Calculated properties

## Pca21-phase Hf0.5Zr0.5O2 doped with 3.12% La and 3.12% Y (cation-site basis) and containing 1.56% compensating O vacancies (O-site basis), stress-free, one quasi-random Hf15Zr15LaYO63 cell, uniform polarization reversal with the polar and spacer layers swapping roles
PBEsol results
remark: the same calculation in r2SCAN+rVV10 missed its lab check; another path to the same state is lower; real films switch at far lower fields
intrinsic switching field from the maximum slope of the energy path, forward: 15.9 MV/cm
ideal coercive field from the steepest point of the switching energy profile, backward: 13.2 MV/cm

## Pca2₁ Hf0.5Zr0.5O2 with 6.25% La on cation sites, compensated by vacancies on 1.56% of O sites, (001) film at -2% biaxial strain, one quasi-random Hf15Zr15La2O63 cell, uniform polarization reversal with the polar and spacer layers swapping roles
r2SCAN results
remark: the same calculation in r2SCAN+rVV10 missed its lab check; real films switch at far lower fields
intrinsic switching field from the maximum slope of the energy path, forward: 11.3 MV/cm
ideal coercive field from the steepest point of the switching energy profile, backward: 4.6 MV/cm

## ferroelectric orthorhombic (Pca2_1) ZrO2 with 1.56% uncompensated oxygen vacancies (per O site), stress-free, Zr32O63 cell, uniform polarization reversal with oxygen crossing the cation planes, through Pbcm
PBEsol results
remark: the same calculation in r2SCAN+rVV10 missed its lab check; real films switch at far lower fields
intrinsic switching field from the maximum slope of the energy path, forward: 13.8 MV/cm
ideal coercive field from the steepest point of the switching energy profile, backward: 13.9 MV/cm

## Pca2₁ ZrO2 with 3.12% Sr on cation sites, compensated by vacancies on 1.56% of O sites, (001) film at +1% biaxial strain, one quasi-random Zr31SrO63 cell, uniform polarization reversal with oxygen crossing the cation planes, through Pbcm
LDA results
remark: the same calculation in r2SCAN+rVV10 missed its lab check; real films switch at far lower fields
intrinsic switching field from the maximum slope of the energy path, forward: 15.1 MV/cm
ideal coercive field from the steepest point of the switching energy profile, backward: 15.1 MV/cm

## Pca2₁ Hf0.5Zr0.5O2 with 6.25% Ca on cation sites, compensated by vacancies on 3.12% of O sites, stress-free, one quasi-random Hf15Zr15Ca2O62 cell, uniform polarization reversal through the tetragonal structure
r²SCAN+rVV10 results
remark: this method missed its lab check; the tetragonal structure is distorted; real films switch at far lower fields
intrinsic switching field from the maximum slope of the energy path, forward: 11.6 MV/cm
ideal coercive field from the steepest point of the switching energy profile, backward: 9.3 MV/cm

## polar orthorhombic (Pca21) ZrO2 with Ga on 3.12% of the cation sites and Nb on 3.12% of the cation sites, stress-free, one quasi-random Zr30GaNbO64 cell, uniform polarization reversal with oxygen crossing the cation planes, through Pbcm
r2SCAN results
remark: the same calculation in r2SCAN+rVV10 missed its lab check; real films switch at far lower fields
intrinsic switching field from the maximum slope of the energy path, forward: 13.2 MV/cm
ideal coercive field from the steepest point of the switching energy profile, backward: 13.1 MV/cm

## wurtzite-type GaN, (0001) film at +2% biaxial strain, uniform polarization reversal through the layered hexagonal structure
r2SCAN results
remark: the same calculation in r2SCAN+rVV10 missed its lab check; real films switch at far lower fields
intrinsic switching field from the maximum slope of the energy path, forward: 39.5 MV/cm
ideal coercive field from the steepest point of the switching energy profile, backward: 39.5 MV/cm

## o-ZrO2:Ce (Pca2₁, 12.5% of cations) with the dopants filling successive neighbouring cation planes stacked along [100], stress-free, Zr28Ce4O64 cell, uniform polarization reversal with oxygen crossing the cation planes, through Pbcm
LDA results
remark: the same calculation in r2SCAN+rVV10 missed its lab check; real films switch at far lower fields
intrinsic switching field from the maximum slope of the energy path, forward: 13.1 MV/cm
ideal coercive field from the steepest point of the switching energy profile, backward: 13.1 MV/cm

## cation-codoped polar orthorhombic HfO2 containing Lu (12.5% of cation sites) and Nb (12.5% of cation sites), stress-free, one quasi-random Hf24Lu4Nb4O64 cell, uniform polarization reversal with oxygen crossing the cation planes, through Pbcm
LDA results
remark: the same calculation in r2SCAN+rVV10 missed its lab check; real films switch at far lower fields
intrinsic switching field from the maximum slope of the energy path, forward: 17.9 MV/cm
ideal coercive field from the steepest point of the switching energy profile, backward: 18.6 MV/cm

## polar orthorhombic (Pca21) Hf0.5Zr0.5O2 with Ce on 6.25% of the cation sites, (001) film at -3% biaxial strain, one quasi-random Hf15Zr15Ce2O64 cell, uniform polarization reversal with oxygen crossing the cation planes, through Pbcm
LDA results
remark: the same calculation in r2SCAN+rVV10 missed its lab check; real films switch at far lower fields
intrinsic switching field from the maximum slope of the energy path, forward: 25.2 MV/cm
ideal coercive field from the steepest point of the switching energy profile, backward: 20.6 MV/cm

## polar orthorhombic (Pca21) Hf0.5Zr0.5O2 with Ga on 3.12% of the cation sites and Ta on 3.12% of the cation sites, stress-free, one quasi-random Hf15Zr15GaTaO64 cell, uniform polarization reversal with oxygen crossing the cation planes, through Pbcm
r²SCAN+rVV10 results
remark: this method missed its lab check; real films switch at far lower fields
intrinsic switching field from the maximum slope of the energy path, forward: 14.4 MV/cm
ideal coercive field from the steepest point of the switching energy profile, backward: 14.2 MV/cm

## Pca2₁ HfO2 with 6.25% Dy on cation sites, compensated by vacancies on 1.56% of O sites, stress-free, one quasi-random Hf30Dy2O63 cell, uniform polarization reversal with the polar and spacer layers swapping roles
r2SCAN results
remark: the same calculation in r2SCAN+rVV10 missed its lab check; another path to the same state is lower; real films switch at far lower fields
intrinsic switching field from the maximum slope of the energy path, forward: 13.7 MV/cm
ideal coercive field from the steepest point of the switching energy profile, backward: 11.5 MV/cm